Calculated properties

| Crystal | Space group | Case | Theory | Remark | Result |
|---|---|---|---|---|---|
| Hf2WB6 | R-3m | interstitial H | r²SCAN | - | E_b of one added H atom -2.32 eV; effective volume of one added hydrogen atom 4.7 Å³; net spin moment change of the simulation cell after inserting one hydrogen atom 0.00 Bohr magnetons |
| hexagonal LaNi₄B | P6/mmm | H interstitial defect | r²SCAN | - | E_b of one added H atom 0.33 eV; effective volume of one added hydrogen atom 2.7 Å³; net spin moment change of the simulation cell after inserting one hydrogen atom 0.00 Bohr magnetons |
| hexagonal lithium borocarbide | P6₃/mmc | H interstitial defect | r²SCAN | - | E_b of one added H atom -1.91 eV; effective volume of one added hydrogen atom 2.2 Å³; net spin moment change of the simulation cell after inserting one hydrogen atom 0.96 Bohr magnetons |
| cubic Ca₆Mg₁₉Al₄ | F4̄3m | H interstitial defect | r²SCAN | - | E_b of one added H atom 0.69 eV; effective volume of one added hydrogen atom -8.2 Å³; net spin moment change of the simulation cell after inserting one hydrogen atom 0.78 Bohr magnetons |
| CsIr2Al9 | P4/mbm | interstitial H | r²SCAN | - | E_b of one added H atom 0.45 eV; effective volume of one added hydrogen atom 0.2 Å³; net spin moment change of the simulation cell after inserting one hydrogen atom 0.00 Bohr magnetons |
| Au2InGaAlSn | P-4m2 | interstitial H | r²SCAN | - | E_b of one added H atom -1.05 eV; effective volume of one added hydrogen atom 9.2 Å³; net spin moment change of the simulation cell after inserting one hydrogen atom 0.00 Bohr magnetons |
| cubic Pb₃InTe₄ | Pm3̄m | H interstitial defect | r²SCAN | - | E_b of one added H atom -0.54 eV; effective volume of one added hydrogen atom 19.5 Å³; net spin moment change of the simulation cell after inserting one hydrogen atom 0.00 Bohr magnetons |
| cubic Ni₃Ga₃Ge₄ | Im3̄m | H interstitial defect | r²SCAN | in a cell of 20 atoms | E_b of one added H atom -0.96 eV; effective volume of one added hydrogen atom 5.5 Å³ |
| orthorhombic Sc₂Ti₁₉Al₃₉ | Pmmm | H interstitial defect | r²SCAN | - | E_b of one added H atom 1.00 eV; effective volume of one added hydrogen atom -0.1 Å³; net spin moment change of the simulation cell after inserting one hydrogen atom -1.84 Bohr magnetons |
| Ti4NbN5 | I4/m | interstitial H | r²SCAN | in a cell of 20 atoms | E_b of one added H atom -2.31 eV; effective volume of one added hydrogen atom 4.3 Å³ |
| Ba6Mg19In4 | P1 | interstitial H | r²SCAN | - | E_b of one added H atom 0.95 eV; effective volume of one added hydrogen atom -9.9 Å³; net spin moment change of the simulation cell after inserting one hydrogen atom -0.88 Bohr magnetons |
| orthorhombic PrTh₃Al₈ | Pmmn | H interstitial defect | r²SCAN | 4f moments left out | E_b of one added H atom 0.93 eV; effective volume of one added hydrogen atom 0.7 Å³; net spin moment change of the simulation cell after inserting one hydrogen atom -1.01 Bohr magnetons |
| triclinic K₁₁Zr₂₆N₃₉ | P1̄ | H interstitial defect | r²SCAN | - | E_b of one added H atom 1.76 eV; effective volume of one added hydrogen atom -1.4 Å³; net spin moment change of the simulation cell after inserting one hydrogen atom -1.5 Bohr magnetons |
| tetragonal SrPd₂As₂ | I4/mmm | H interstitial defect | r²SCAN | - | E_b of one added H atom -0.87 eV; effective volume of one added hydrogen atom 4.7 Å³; net spin moment change of the simulation cell after inserting one hydrogen atom 0.00 Bohr magnetons |
| orthorhombic Mn₂Fe₃Ge₃ | Cmcm | H interstitial defect | r²SCAN | - | E_b of one added H atom -0.14 eV; effective volume of one added hydrogen atom -2.5 Å³; net spin moment change of the simulation cell after inserting one hydrogen atom -1.13 Bohr magnetons; decrease in total magnetic moment on adding one H atom 1.13 Bohr magnetons |
| monoclinic FeCoP₂ | P2₁/m | H interstitial defect | r²SCAN | - | E_b of one added H atom -1.17 eV; effective volume of one added hydrogen atom 2.6 Å³; net spin moment change of the simulation cell after inserting one hydrogen atom 0.11 Bohr magnetons |